crystal	space group	functional	result
SnCsF5	P4/mmm, tetragonal	PBE0	volume per atom 21.7 Å3/atom
Nb3Li2S6	R3m, rhombohedral	DFT-r2SCAN	formation enthalpy -1.43 eV per atom